When a carbon substitutional on oxygen (C_{O}) in Na2PdP2O7 (space group C2/c) (Wyckoff position 8f (0.11, 0.22, 0.01), at the chemical potential limit most favorable to the defect) is calculated with r2SCAN with HSE06 band edges, the energy of formation for net charge +2 with the electron chemical potential at the VBM is 5.67 eV, the energy of formation for net charge +1 with the electron chemical potential at the VBM is 5.52 eV, the energy of formation for net charge 0 with the electron chemical potential at the VBM is 6.86 eV and the energy of formation for net charge -1 with the electron chemical potential at the VBM is 9.76 eV.